Calculated properties

1. BaSc2O2 (I4/mmm): r²SCAN+rVV10 net magnetic moment 0.00 μB per atom
2. Y2Cu2In (P4/mbm): r²SCAN net magnetic moment 0.00 μB per atom
3. MgCdZn2S4 (Pc): r²SCAN net magnetic moment 0.00 μB per atom
4. Ta4Ru (I4/m): r²SCAN net magnetic moment 0.00 μB per atom